DFT results

formula  symmetry  system  theory  result
Ca2Ti3N5  R-3m  double counting: following, bands: r2scan, kelvin: 600, wavelength: 5000  r2SCAN+DMFT at 600 K with no U on the anions  paramagnetic gap from the DMFT optics calculation 0.0 eV; DMFT reflectance at 5000 nm 81 %; α_DMFT(λ = 5000 nm) 24.7 per μm; optical spectral weight ratio SW_DMFT/SW_band (0.5 eV cutoff) 94 %; solar-weighted absorptance of a smooth, flat surface from dynamical mean-field theory 67 %; visible light transmittance of a 10 nm metal film (DMFT) 57 %
Pt3Zn2Ga  Pmmm  spin-orbit: if heavy  the Boltzmann equation for a metal (on r2SCAN's electron-phonon coupling, with PBEsol's spin-orbit correction)  phonon-limited electrical resistivity at room temperature (r2SCAN, including any spin-orbit correction) 6.82 μΩ cm; ρ_el-ph (T = 300 K, lowest-resistivity direction) 4.93 μΩ cm; ρ_max/ρ_min over crystal directions 1.72; electron λ_mfp (300 K, r2SCAN, any SOC correction applied) 22.8 nm; Drude relaxation time at room temperature (r2SCAN, with any spin-orbit correction) 16.4 fs; r2SCAN square-wire resistivity ρ (w = 8 nm, T = 300 K, any SOC correction included) 13.9 μΩ cm
PdBi2  Fm-3m  -  r2SCAN+rVV10  shear modulus of elasticity 23 GPa; modulus of elasticity 62 GPa
Ge2TeSe  R3m  temperature: 900, bands: hse06, carriers: electrons, doping: 19  strained cells' levels (r2SCAN, without spin-orbit coupling)  deformation potential Ξ of the conduction band 3.0 eV